{"compound": "RbNaScCl5", "space_group": "C2/c", "method": "r2SCAN+rVV10 shifted to the HSE06 gap", "direct absorption onset at α = 1 μm⁻¹ [eV]": 5.36, "theoretical E_onset − E_g [eV]": 0.15, "direct absorption onset at α = 10 μm⁻¹ [eV]": 5.59, "coefficient of direct absorption for 589 nm light [per μm]": 0.00, "limiting efficiency of a 0.5-micrometre-thick solar cell based on the direct absorption spectrum [%]": 0.0}
{"compound": "C1 N5 O2 Rb1", "space_group": "#9", "method": "r2SCAN shifted to the HSE06 gap", "direct absorption onset at α = 1 μm⁻¹ [eV]": 4.27, "theoretical E_onset − E_g [eV]": 0.00, "direct absorption onset at α = 10 μm⁻¹ [eV]": 4.30, "coefficient of direct absorption for 589 nm light [per μm]": 0.00, "limiting efficiency of a 0.5-micrometre-thick solar cell based on the direct absorption spectrum [%]": 0.0}
{"compound": "Li1 Mg1 O4 V1", "space_group": "#63", "method": "r2SCAN shifted to the HSE06 gap", "direct absorption onset at α = 1 μm⁻¹ [eV]": 5.23, "theoretical E_onset − E_g [eV]": 0.16, "direct absorption onset at α = 10 μm⁻¹ [eV]": 5.37, "coefficient of direct absorption for 589 nm light [per μm]": 0.00, "limiting efficiency of a 0.5-micrometre-thick solar cell based on the direct absorption spectrum [%]": 0.0}
{"compound": "C10H9BrO3", "space_group": "P21", "method": "r2SCAN+rVV10 shifted to the HSE06 gap", "direct absorption onset at α = 1 μm⁻¹ [eV]": 4.55, "theoretical E_onset − E_g [eV]": 0.11, "direct absorption onset at α = 10 μm⁻¹ [eV]": 4.84, "coefficient of direct absorption for 589 nm light [per μm]": 0.00, "limiting efficiency of a 0.5-micrometre-thick solar cell based on the direct absorption spectrum [%]": 0.0}
{"compound": "Ba1 O10 Pr2 Ti3", "space_group": "#63", "method": "r2SCAN shifted to the HSE06 gap", "remark": "4f levels left out", "direct absorption onset at α = 1 μm⁻¹ [eV]": 4.23, "theoretical E_onset − E_g [eV]": 0.71, "direct absorption onset at α = 10 μm⁻¹ [eV]": 4.85, "coefficient of direct absorption for 589 nm light [per μm]": 0.00, "limiting efficiency of a 0.5-micrometre-thick solar cell based on the direct absorption spectrum [%]": 0.1}
{"compound": "Pr2O2IBr", "space_group": "P4mm", "method": "r2SCAN+rVV10 shifted to the HSE06 gap", "remark": "4f levels left out", "direct absorption onset at α = 1 μm⁻¹ [eV]": 5.15, "theoretical E_onset − E_g [eV]": 0.27, "direct absorption onset at α = 10 μm⁻¹ [eV]": 5.61, "coefficient of direct absorption for 589 nm light [per μm]": 0.00, "limiting efficiency of a 0.5-micrometre-thick solar cell based on the direct absorption spectrum [%]": 0.0}
{"compound": "Ba3Ga10GeO20", "space_group": "C2/m", "method": "r2SCAN shifted to the HSE06 gap", "direct absorption onset at α = 1 μm⁻¹ [eV]": 4.88, "theoretical E_onset − E_g [eV]": 0.17, "direct absorption onset at α = 10 μm⁻¹ [eV]": 5.70, "coefficient of direct absorption for 589 nm light [per μm]": 0.00, "limiting efficiency of a 0.5-micrometre-thick solar cell based on the direct absorption spectrum [%]": 0.0}
{"compound": "Cs3 Np1 O6 Sr2", "space_group": "#12", "method": "r2SCAN shifted to the HSE06 gap", "direct absorption onset at α = 1 μm⁻¹ [eV]": 3.30, "theoretical E_onset − E_g [eV]": 0.32, "direct absorption onset at α = 10 μm⁻¹ [eV]": 5.44, "coefficient of direct absorption for 589 nm light [per μm]": 0.00, "limiting efficiency of a 0.5-micrometre-thick solar cell based on the direct absorption spectrum [%]": 1.6}
{"compound": "Na2ZnSn2S6", "space_group": "Fdd2", "method": "r2SCAN+rVV10 shifted to the HSE06 gap", "direct absorption onset at α = 1 μm⁻¹ [eV]": 2.89, "theoretical E_onset − E_g [eV]": 0.06, "direct absorption onset at α = 10 μm⁻¹ [eV]": 3.65, "coefficient of direct absorption for 589 nm light [per μm]": 0.00, "limiting efficiency of a 0.5-micrometre-thick solar cell based on the direct absorption spectrum [%]": 5.8}
{"compound": "Ca1 F6 Re1", "space_group": "#148", "method": "r2SCAN shifted to the HSE06 gap", "direct absorption onset at α = 1 μm⁻¹ [eV]": 4.28, "theoretical E_onset − E_g [eV]": 0.03, "direct absorption onset at α = 10 μm⁻¹ [eV]": 8.28, "coefficient of direct absorption for 589 nm light [per μm]": 0.00, "limiting efficiency of a 0.5-micrometre-thick solar cell based on the direct absorption spectrum [%]": 0.0}
{"compound": "Hf1 O6 Ta1 V1", "space_group": "#102", "method": "r2SCAN+U shifted to the HSE06 gap", "direct absorption onset at α = 1 μm⁻¹ [eV]": 3.12, "theoretical E_onset − E_g [eV]": 0.10, "direct absorption onset at α = 10 μm⁻¹ [eV]": 4.94, "coefficient of direct absorption for 589 nm light [per μm]": 0.00, "limiting efficiency of a 0.5-micrometre-thick solar cell based on the direct absorption spectrum [%]": 2.2}
{"compound": "F6 Na4 Pb1", "space_group": "#63", "method": "r2SCAN shifted to the HSE06 gap + SOC", "direct absorption onset at α = 1 μm⁻¹ [eV]": 5.82, "theoretical E_onset − E_g [eV]": 0.19, "direct absorption onset at α = 10 μm⁻¹ [eV]": 5.82, "coefficient of direct absorption for 589 nm light [per μm]": 0.00, "limiting efficiency of a 0.5-micrometre-thick solar cell based on the direct absorption spectrum [%]": 0.0}
{"compound": "α-VTeO₄", "method": "r2SCAN+U+rVV10 shifted to the HSE06 gap", "direct absorption onset at α = 1 μm⁻¹ [eV]": 3.58, "theoretical E_onset − E_g [eV]": 0.17, "direct absorption onset at α = 10 μm⁻¹ [eV]": 5.34, "coefficient of direct absorption for 589 nm light [per μm]": 0.00, "limiting efficiency of a 0.5-micrometre-thick solar cell based on the direct absorption spectrum [%]": 1.0}
{"compound": "CsMgSbCl6", "space_group": "P312", "method": "r2SCAN+rVV10 shifted to the HSE06 gap", "direct absorption onset at α = 1 μm⁻¹ [eV]": 4.44, "theoretical E_onset − E_g [eV]": 0.09, "direct absorption onset at α = 10 μm⁻¹ [eV]": 4.46, "coefficient of direct absorption for 589 nm light [per μm]": 0.00, "limiting efficiency of a 0.5-micrometre-thick solar cell based on the direct absorption spectrum [%]": 0.0}
{"compound": "Cl1 Cs1 Eu1 I2", "space_group": "#127", "method": "r2SCAN+rVV10 shifted to the HSE06 gap", "direct absorption onset at α = 1 μm⁻¹ [eV]": 3.38, "theoretical E_onset − E_g [eV]": 0.19, "direct absorption onset at α = 10 μm⁻¹ [eV]": 3.88, "coefficient of direct absorption for 589 nm light [per μm]": 0.00, "limiting efficiency of a 0.5-micrometre-thick solar cell based on the direct absorption spectrum [%]": 1.7}
{"compound": "At1 Li1", "space_group": "#186", "method": "r2SCAN+rVV10 shifted to the HSE06 gap", "direct absorption onset at α = 1 μm⁻¹ [eV]": 4.13, "theoretical E_onset − E_g [eV]": 0.02, "direct absorption onset at α = 10 μm⁻¹ [eV]": 4.97, "coefficient of direct absorption for 589 nm light [per μm]": 0.00, "limiting efficiency of a 0.5-micrometre-thick solar cell based on the direct absorption spectrum [%]": 0.0}